{"compound": "Hf2Cr3Al", "space_group": "R-3m, rhombohedral", "method": "r2SCAN meta-GGA", "density of states within about 0.4 eV of the Fermi energy [states/eV per atom]": 1.043}
{"compound": "Ni2Sn", "space_group": "P6_3/mmc, hexagonal", "method": "r2SCAN meta-GGA", "density of states within about 0.4 eV of the Fermi energy [states/eV per atom]": 0.578}
{"compound": "Mn2CoNi9", "space_group": "P4/mmm, tetragonal", "system": "Fe-on-Mn substitution (Fe_{Mn}), 1-in-8 replacement", "method": "r²SCAN+rVV10", "density of states within about 0.4 eV of the Fermi energy [states/eV per atom]": 0.722, "spin polarisation near the Fermi level [%]": -57.91, "net spin magnetisation per cell [Bohr magnetons]": 62.42, "maximum local spin moment [Bohr magnetons]": 3.660}
{"compound": "Mg4YAg", "space_group": "Pmma, orthorhombic", "method": "HSE06 hybrid DFT", "density of states within about 0.4 eV of the Fermi energy [states/eV per atom]": 0.403}
{"compound": "GeTiTe3", "system": "neutral Ti-site vacancy (V_{Ti}) in a sheet, 30-atom simulation cell", "method": "HSE06 hybrid DFT", "density of states within about 0.4 eV of the Fermi energy [states/eV per atom]": 0.125, "spin polarisation near the Fermi level [%]": 6.38, "net spin magnetisation per cell [Bohr magnetons]": 2, "maximum local spin moment [Bohr magnetons]": 0.931}
{"compound": "MoWRu6Ge8", "space_group": "R3, rhombohedral", "method": "SCAN+rVV10", "density of states within about 0.4 eV of the Fermi energy [states/eV per atom]": 0.558}
{"compound": "NiAs-type aluminium phosphide", "system": "neutral Al-on-P antisite defect (Al_{P}), 72-atom simulation cell", "method": "DFT (PBEsol)", "density of states within about 0.4 eV of the Fermi energy [states/eV per atom]": 0.153}
{"compound": "Ti2HfNb2C5", "space_group": "R3m", "system": "Ta substituting for Nb (site 2 of 2), 1 in 8", "method": "HSE12", "density of states within about 0.4 eV of the Fermi energy [states/eV per atom]": 0.183}
{"compound": "A15 Mo3Si", "space_group": "Pm-3n", "method": "OFR2", "density of states within about 0.4 eV of the Fermi energy [states/eV per atom]": 0.481}
{"compound": "Sr2AgGeSi2", "space_group": "Fmmm, orthorhombic", "system": "Ga-on-Si substitution (Ga_{Si}), 1-in-8 replacement", "method": "HSE06 hybrid DFT", "density of states within about 0.4 eV of the Fermi energy [states/eV per atom]": 0.191}
{"compound": "Zr10IrSb5", "space_group": "C2", "method": "DFT (PBEsol)", "density of states within about 0.4 eV of the Fermi energy [states/eV per atom]": 0.795}
{"compound": "Heusler MnCo2Ge", "method": "DFT-LDA", "density of states within about 0.4 eV of the Fermi energy [states/eV per atom]": 0.503, "spin polarisation near the Fermi level [%]": 32.54, "maximum local spin moment [Bohr magnetons]": 2.879, "expt.": "ordered moment 3.6 μB (L21, for Mn)"}
{"compound": "CaAuAl", "space_group": "Pnma, orthorhombic", "system": "neutral Au self-interstitial (Au_{i}), 24-atom simulation cell", "method": "r²SCAN+SOC", "density of states within about 0.4 eV of the Fermi energy [states/eV per atom]": 0.412}
{"compound": "Y2Ni4GeSb3", "space_group": "P-4m2", "method": "r²SCAN+SOC", "density of states within about 0.4 eV of the Fermi energy [states/eV per atom]": 0.463}
{"compound": "Sr2Au4Ge3Sb", "space_group": "C222", "system": "La substituting for Sr, 1 in 6", "method": "SOGGA", "density of states within about 0.4 eV of the Fermi energy [states/eV per atom]": 0.377}
{"compound": "Zr2Zn3", "space_group": "P4/mbm, tetragonal", "system": "neutral Zr self-interstitial (Zr_{i}), 30-atom simulation cell", "method": "HISS", "density of states within about 0.4 eV of the Fermi energy [states/eV per atom]": 0.470}
{"compound": "W2Mo5", "space_group": "I4/mmm, tetragonal", "system": "neutral W-site vacancy (V_{W}), 35-atom simulation cell", "method": "r2SCAN meta-GGA", "density of states within about 0.4 eV of the Fermi energy [states/eV per atom]": 0.548}
{"compound": "dimolybdenum carbide", "space_group": "P-31m, trigonal", "system": "Mg-on-Mo substitution (Mg_{Mo}), 1-in-18 replacement", "method": "DFT (PBEsol)", "density of states within about 0.4 eV of the Fermi energy [states/eV per atom]": 0.570}
{"compound": "Ni3Zn3Ga", "space_group": "R-3m, rhombohedral", "system": "Si-on-Ga substitution (Si_{Ga}), 1-in-4 replacement", "method": "r²SCAN+SOC", "density of states within about 0.4 eV of the Fermi energy [states/eV per atom]": 0.436}
{"compound": "Hf3Ge2", "space_group": "P4/mbm, tetragonal", "system": "Ta-on-Hf substitution (Ta_{Hf}) (6-fold site), 8.33% Ta-doped", "method": "r2SCAN meta-GGA", "density of states within about 0.4 eV of the Fermi energy [states/eV per atom]": 0.550}
{"compound": "Hf3Zr7Ga3Sb3", "space_group": "P-62m", "method": "r2SCAN meta-GGA", "density of states within about 0.4 eV of the Fermi energy [states/eV per atom]": 0.550}
{"compound": "Y4ZrN5", "space_group": "I4/m, tetragonal", "system": "neutral Zr-on-Y antisite defect (Zr_{Y}), 30-atom simulation cell", "method": "optB88-vdW", "density of states within about 0.4 eV of the Fermi energy [states/eV per atom]": 0.184}
{"compound": "SrMgZn", "space_group": "P-6m2, hexagonal", "method": "HISS", "density of states within about 0.4 eV of the Fermi energy [states/eV per atom]": 0.623}
{"compound": "PdAg5", "space_group": "Cmmm", "method": "r²SCAN+rVV10", "density of states within about 0.4 eV of the Fermi energy [states/eV per atom]": 0.258}